DFT results

With r2SCAN+rVV10, we obtain for the point defect Ge_Pt in platinum telluride PtTe in R-3m, rhombohedral (1 of 14 replaced) a cell length a of 3.975 Å, a lattice parameter c of 20.13 Å, an average of the 6 shortest interatomic distances from the doping site of 2.713 Å and a ΔV/V (per-atom volumes) of 0.090 %.
With PBEsol, we obtain for the Rh-Pt-Ga compound RhPtGa4 in P4/mmm, tetragonal a cell length a of 4.136 Å and a lattice parameter c of 5.929 Å.
Calculations on As2Pd7Sb2Zn in I4/mmm, tetragonal with PBEsol yield a cell length a of 3.844 Å, a lattice parameter c of 29.86 Å, a density of 9.062 g/cm3, a mean nearest-neighbour distance of 2.521 Å and a shortest interatomic distance d_min of 2.430 Å.
With r2SCAN, we obtain for the point defect C_N (site 2 of 4) in ordered Sc0.625Al0.375N in P2/m, monoclinic (1 of 16 replaced) a cell length a of 6.147 Å, a b-axis length of 3.085 Å, a lattice parameter c of 8.723 Å, an average of the 6 shortest interatomic distances from the doping site of 2.206 Å and a ΔV/V (per-atom volumes) of 0.836 %.